Computed values

| formula | space group | system | measured | theory | calculated band-gap energy [eV] |
|---|---|---|---|---|---|
| Ga₂O₃ | - | (100) slab, ~12 Å thick, outermost Ga replaced by In | - | HSE06+D3(BJ) | 3.75 |
| TiNi₄Si₃ | R3 | - | - | DFT-PBEsol | 0.00 |
| wurtzite BN(112̄0) | - | d_slab = 8.9 Å | bulk BN (hexagonal, P63/mmc): band gap 6.4 eV (approximate) | HSE06@PBE | 5.30 |
| HfSSe | P3m1 | nanosheet, N = 2 layers | - | PBE+D3(BJ) | 0.64 |
| PdK₂H₄ | I4/mmm | - | - | HSEsol | 3.86 |
| CrGeTe₂ | Pnnm | - | - | DFT (LDA) | 0.00 |
| SnSi₂Ge₃(010) | Imm2 | H-capped slab of thickness 6.1 Å | - | PBE0@PBE | 2.33 |
| GeC(112̄0) | R3̄m | d_slab = 8.1 Å | - | HSEsol | 0.00 |